Simulation summary

- wurtzite AlN (P63mc), +2% uniaxial strain along [11-20]: GW (G₀W₀@PBE) calculated band gap 5.33 eV [lab value: unstrained AlN (2H, P63mc): band gap = 6.2 eV (direct)]
- In3Li5O4 (Cm): HSE06+D3(BJ)-ATM calculated band gap 0.00 eV
- InGa2As3 (#119), (001) biaxial strain, ε = -0.8%: PBEsol calculated band gap 0.00 eV
- In3GaO6 (#146): r2SCAN0 calculated band gap 4.12 eV
- Al2AsP (#160): PBEsol0 calculated band gap 2.65 eV
- Sb2SeTe2, isolated sheet: PBE0@PBE calculated band gap 1.48 eV
- BaSrTi2O6 (Amm2): PBE calculated band gap 1.89 eV [lab value: Ba0.5Sr0.5TiO3 (alloy, Pm-3m): optical gap = 3.96 eV (film)]
- Bi4Te3SSe2 (#6), uniaxial ε_[001] = -3%, ε⊥ = 0: HSE06@PBE calculated band gap 0.78 eV